## LiCoF4 (P21/c)
r2SCAN+U and HSE06 results
largest ωLO among the polar modes: 683 cm⁻¹

## vacancy-ordered double perovskite Cs₂TeI₆
r2SCAN and r2SCAN+rVV10 results
largest ωLO among the polar modes: 179 cm⁻¹

## La₃PSe₆ (Cmc2₁)
r2SCAN and r2SCAN+rVV10 results
largest ωLO among the polar modes: 342 cm⁻¹

## Cu2MoO4 (Fddd)
r2SCAN meta-GGA results
largest ωLO among the polar modes: 936 cm⁻¹

## CsZr2(AsO4)3 (R-3c)
r2SCAN meta-GGA results
largest ωLO among the polar modes: 995 cm⁻¹

## Ca₃Al₃N₅ (P-1)
r2SCAN meta-GGA results
largest ωLO among the polar modes: 873 cm⁻¹

## Cu₃TaTeS₃ (R3m)
r2SCAN meta-GGA results
largest ωLO among the polar modes: 420 cm⁻¹

## Bi₃FeO₇ (P2₁)
r2SCAN+U and PBEsol+U results
largest ωLO among the polar modes: 640 cm⁻¹

## Ba₂HfSe₄ (I4/mmm)
r2SCAN and r2SCAN+rVV10 results
largest ωLO among the polar modes: 283 cm⁻¹

## Li2(OH)I (Pnma)
r2SCAN meta-GGA results
largest ωLO among the polar modes: 3700 cm⁻¹

## BaSmCuS3 (Cmcm)
r2SCAN meta-GGA results
largest ωLO among the polar modes: 317 cm⁻¹

## CsBaPS₄ (Pnma)
r2SCAN and r2SCAN+rVV10 results
largest ωLO among the polar modes: 585 cm⁻¹

## Na₃RhCl₆ (P-31c)
r2SCAN meta-GGA results
largest ωLO among the polar modes: 325 cm⁻¹

## Ba₂PN₃ (P-1)
r2SCAN meta-GGA results
largest ωLO among the polar modes: 996 cm⁻¹

## 2H-AgInO₂
r2SCAN meta-GGA results
largest ωLO among the polar modes: 640 cm⁻¹

## CsDySiS₄ (P2₁2₁2₁)
r2SCAN and r2SCAN+rVV10 results
largest ωLO among the polar modes: 588 cm⁻¹